First-principles data

r2SCAN+rVV10 predicts that an atomically thin sheet of AcOSbSe₂ [P4/nmm] (number of layers: 2) has a vacuum work function of 5.18 eV.